Simulation summary

P diffusion along the (21-31) twin boundary in hcp Ru by DFT-r2SCAN (remark: this method missed its lab check) -> activation energy for migration of the P interstitial or interstitialcy along [-12-1-3] 1.45 eV, migration barrier of the P interstitial or interstitialcy (in the plane, perpendicular to [-12-1-3]) 2.19 eV
gaseous W(NtBu)2(NMe2)2, name: bis(tert-butylimido)bis(dimethylamido)tungsten (BTBMW) by binary-encounter-Bethe (BEB) theory on G0W0 levels//ωB97X-D3(BJ) (remark: not checked against measurements) -> total electron-impact ionization cross section at 50 eV 49.9 Å², total electron-impact ionization cross section at 70 eV 52.4 Å², total electron-impact ionization cross section at 100 eV 50.7 Å², total electron-impact ionization cross section at 200 eV 39.9 Å², total electron-impact ionization cross section at 500 eV 23.3 Å², total electron-impact ionization cross section at 1000 eV 14.1 Å²
α-alumina (R-3c), complex formed by a C atom occupying an Al lattice site and a Ga atom occupying an Al lattice site (C_Al–Ga_Al), charge +3, spin 1, about C1 symmetry, nucleus: Ga with 5 O at 1.84 to 2.11 Å, part of the defect, 3.36 Å from the atom with the most spin by DD-PBE0 on HSE06 geometries (remark: the isotropic part lacks core polarization) -> isotropic hf interaction constant a of ⁶⁹Ga -2.21 MHz, ⁶⁹Ga anisotropic hyperfine parameter b (A∥ = a + 2b) 0.28 MHz
(101)-oriented alpha-cristobalite SiO2 with a silanol number of 4.9 OH/nm2 (all single silanols), reaction O-InMe2* + N2O → O-InMe(OMe)* + N2 (oxidant's insertion; following O-H* + InMe3 → O-InMe2* + CH4; the grafted In is bonded to one O and one OH of the surface), simulation box cross-sectional area: 1.63 nm2 by rev-vdW-DF2//r2SCAN+rVV10 (remark: not checked against measurements) -> reaction barrier with respect to the adsorbed initial state 1.89 eV, ETS relative to the separated reactants 1.68 eV, back-reaction barrier from the surface-bound products 4.28 eV, effective activation barrier E_eff (maximum height of any state above any preceding state, desorption included) 1.89 eV
In–P bond oxidation in In(OH)2(H2O)-PH2 (InP cluster model) by aqueous H2O2, 6 extra explicit H2O, [etchant] = 1 M, multistep oxidation pathway by ωB97M-V/SMD//B3LYP-D4 (remark: this method missed its lab check; probably too high, as this functional overestimates saddles with a long O-O bond; the metal has fewer neighbors than in many solids, so may react far more easily than its film; the metal may hold too few waters; ωB97M-V's barriers on metals are below measured ones) -> gas-phase ΔEel part of the activation Gibbs energy at 25 °C 130.1 kJ/mol, solvation part of ΔG_act (continuum model, T = 25 °C) -1.3 kJ/mol, ZPE contribution to ΔG‡ at 25 °C -7.4 kJ/mol, thermal enthalpy correction to ΔG‡ (excluding ZPE) at 25 °C 0.3 kJ/mol, entropy term (-TΔS) of the free energy barrier at 25 °C 1.6 kJ/mol
bare (0001)-oriented cobalt surface, Cl atom (in BCl2; bonded to B, and to Co of the surface; one of 2 alike) of the adsorbed product of the step BCl3 → BCl2* + Cl*, 1.19 nm⁻² coverage by r2SCAN ΔSCF on r2SCAN+rVV10 geometries (remark: not checked against measurements; the product may have lower forms) -> ΔBE(Cl 2p3/2) vs. Cl bonded to B in BCl3(g) (adsorbate-free surface work function Φ added) -2.75 eV, Cl 2p3/2 BE shift, initial-state part (adsorbate-free surface WF added, reference: Cl bonded to B in gas-phase BCl3) 0.36 eV, Cl 2p3/2 BE shift due to final-state effects, referenced to Cl bound to B in BCl3 vapor (WF of the adsorbate-free surface added to the BE) -3.11 eV
hafnon (hafnium silicate), complex formed by an Al atom occupying a Si lattice site and a B atom occupying a Si lattice site (Al_Si–B_Si), charge -1, spin 1/2, about Cs symmetry, nucleus: B with 4 O at 1.45 to 1.62 Å, part of the defect, 1.62 Å from the atom with the most spin by DFT-HSE06 -> ¹¹B nuclear quadrupole coupling eQV_zz/h 1.68 MHz, asymmetry of the EFG tensor 0.14, net spin within the atom's Voronoi cell -0.014 electrons, site-projected net spin of s character (PAW sphere) -0.003 electrons, p-orbital spin population in the atom's PAW sphere -0.012 electrons
cubic ordered Mg0.75Cd0.25Te (P-43m), interstitial Ti atom (Ti_i), alloy with ordered site occupancies by DFT-HSE06 (remark: a lower state may be missing; this method missed its lab check on levels) -> ZPL (h⁺ capture at q = +1) 1.42 eV, dFC (hole capture, initial charge state +1) 0.29 eV, mean phonon energy Eph for capture of a hole by the +1 charge state 24 meV, lower limit of the Huang-Rhys parameter for hole capture at q = +1 12.3, ΔEb (classical, nonradiative hole capture, q = +1) 1.09 eV, PL band maximum ħω_max for radiative capture of a VBM hole in charge state +1 1.13 eV
reaction Ni(EtCp)2* → Ni(EtCp)* + (EtCp)* on Al/Ni-terminated NiAl(110) precovered with 7.3 CH3 per nm², slab area 1.64 × 10⁻¹⁴ cm² per cell by rev-vdW-DF2 (remark: the barrier may be too high, as the path starts above the reactants' lowest state; a lower path, on which other bonds change too, may exist) -> TS Ni···C distance (bond cleavage) 2.79 Å, ν‡ (magnitude of the imaginary frequency, fixed slab) 57 1/cm, q_Bader(ads) at the TS -0.28 e, zero-point energy correction to the forward activation energy -0.05 eV
bixbyite yttrium oxide, complex formed by a Hf atom occupying an Y lattice site and a Zr atom occupying an Y lattice site (Hf_Y–Zr_Y), charge +1, spin 1/2, on the Y site with 6 O at a mean 2.28 Å and the Y site with 6 O at a mean 2.28 Å, about C1 symmetry, nucleus: O with 4 Y at 2.23 to 2.30 Å, 4.45 Å from the atom with the most spin by DFT-HSE06 -> p-orbital spin population in the atom's PAW sphere 0.012 electrons
monoclinic InGaZnO4 (IGZO) (P2/m), complex formed by an Al atom occupying a Zn lattice site and an In vacancy defect (Al_Zn–Vac_In), cation-ordered model, 6-fold O-coordinated In site, mean neighbour distance 2.19 Å, spin moment 2 μB at charge 0 and 1 μB at charge -1 by HISS + one-dimensional multiphonon theory with HSE06 coupling (remark: one charge is never the lowest (negative U); the same atoms are lower as another defect; the spin is unsure; other routes probably dominate; such values missed their lab check badly, and real capture can be far faster) -> hole capture cross-section σp at 300 K via direct multiphonon emission, defect charge q = -1 before capture 2e-16 cm²
Mo((CH3)3CN)2(N(CH3)2)2 adsorbed on Mo(110) precovered with 14.3 Al per nm², 1.75 nm² cell by r2SCAN+rVV10//rev-vdW-DF2 (remark: the same calculation in rev-vdW-DF2 missed its lab check on clean surfaces) -> adsorption energy E_ads (negative = bound) -2.55 eV, adsorption energy penalty vs. the clean surface (positive = weaker binding) 2.73 eV
O dangling bond (backed by two Al) near the interface of amorphous Al2O3 on monolayer MoS2, 1.7 Å into the amorphous Al2O3 from interface 1, total charge 0, reaction: O-H + H′2 → O-H′ + HH′ by HISS + transition-state theory with a kT/h prefactor (remark: one path at one site in one model; an end point may not be fully relaxed; not checked against measurements) -> log10(k_rev/s⁻¹) with zero-point energy correction at 125 °C -2.3, log10(k_rev/s⁻¹) with zero-point energy correction at 400 °C 4.2
baddeleyite (zirconia), complex formed by a Ga atom occupying a Zr lattice site and a La atom occupying a Zr lattice site (Ga_Zr–La_Zr), charge -1, spin 1/2, about C1 symmetry, nucleus: La with 7 O at 2.24 to 2.52 Å, part of the defect, 4.44 Å from the atom with the most spin by DFT-HSE06 (remark: this charge is never the stable one; the isotropic part lacks core polarization) -> isotropic hyperfine constant a_iso of ¹³⁹La 86.1 MHz, lanthanum-139 axial hyperfine parameter b (with A∥ = a + 2b) 21.0 MHz
bixbyite indium oxide (Ia-3), Se atom occupying an O lattice site (Se_O), total magnetic moment 1 μB for q = +5 and 0 μB for q = +4 by DD-r2SCAN (remark: it has rearranged away from the named sites; one charge is never the lowest (negative U); an unsure charge correction; such values missed their lab check) -> Franck–Condon shift dFC in charge state +5, from the geometry of charge state +4 0.97 eV, Huang–Rhys factor on the q = +5 potential energy surface, starting from the q = +4 structure 36, effective vibrational quantum ħΩ at charge +5 along the generalized coordinate Q between charge states +5 and +4 23 meV, Franck–Condon shift dFC in charge state +4, from the geometry of charge state +5 1.05 eV, Huang–Rhys factor on the q = +4 potential energy surface, starting from the q = +5 structure 40, effective vibrational quantum ħΩ at charge +4 along the generalized coordinate Q between charge states +5 and +4 22 meV
sub-surface interstitial fluorine below tetragonal MoSi2(110) with Mo/Si termination, 9.3 F/nm² adlayer (5 per cell), weakest-bound atom placed in its most stable position 2.15 to 4.3 Å beneath the surface, all others adsorbed by rev-vdW-DF2 (remark: metastable, as a structure with a displaced host atom lies lower) -> lowest of the three vibrational frequencies of F (host atoms fixed) 311 1/cm, ν_mid(F) (middle of 3 modes, fixed host) 398 1/cm, F vibrational frequency (highest of three modes, frozen lattice) 449 1/cm